Simulation summary

Task: estimate the r²SCAN+rVV10 result for ZnSi4P4Br2 (R-3m) (temperature: 300).
Answer: average LTC at room temperature excluding isotope scattering, from r2SCAN Boltzmann transport calculations 21.21 W/mK, r2SCAN BTE mode-averaged phonon linewidth normalized by frequency at room temperature 1.9 %, wave-like tunneling fraction of the lattice thermal conductivity at room temperature from the Boltzmann transport equation with r2SCAN 1 %, τ_4ph⁻¹/τ_tot⁻¹ for heat-carrying modes (r2SCAN-BTE, T = 300 K) 14 % and Λ at κ_cum/κ_L = 0.5 (r2SCAN phonon BTE, 300 K) 74.7 nm